{"formula": "Rb", "sg": "Im-3m", "case": "on the r2SCAN structure", "xc": "RPA", "bulk modulus B0 [GPa]": 3, "experimental value": "bulk modulus = 2.6 GPa (cubic, 298 K)"}
{"formula": "IrK₂Nd₂O₇", "sg": "R-3c", "case": "Ir-193 Mossbauer data", "xc": "r2SCAN", "Ir quadrupole splitting [mm/s]": 0.96, "principal EFG component Vzz at the Ir site [×10²¹ V/m²]": 6.21, "EFG asymmetry (Ir)": 0.03}
{"formula": "cadmium pyrosulfate", "sg": "P2₁/c", "case": "at a temperature of 300 K", "xc": "r2SCAN", "median τ of heat-carrying phonons [ps]": 6.9}
{"formula": "CaCuO₁₂P₄", "sg": "C2/c", "case": "at a temperature of 300 K", "xc": "r2SCAN", "median τ of heat-carrying phonons [ps]": 4.6}
{"formula": "Al₃Cr₂O₁₂Y₃", "sg": "Ia-3d", "case": "at a temperature of 600 K", "xc": "r2SCAN+U", "lattice thermal conductivity [W m⁻¹ K⁻¹]": 5.2, "polycrystalline lattice thermal conductivity (100 nm grain size) [W m⁻¹ K⁻¹]": 3.6, "lattice thermal diffusivity αL [mm²/s]": 1.5}
{"formula": "Ba(AsF6)2", "sg": "P1", "case": "Ge on As's site, site 1a at 0.9 0.67 0.74", "xc": "r2SCAN+rVV10 with HSE06 band edges", "remark": "further charges may be stable", "charge-state transition level (+/0) referenced to the VBM [eV]": 0.69}
{"formula": "O₆SnV₂", "sg": "P-31m", "xc": "HSE06", "theoretical lowest direct bandgap [eV]": 1.93}
{"formula": "AlAuCa", "sg": "P-62m", "xc": "r2SCAN", "EFG asymmetry (Al)": 0.19}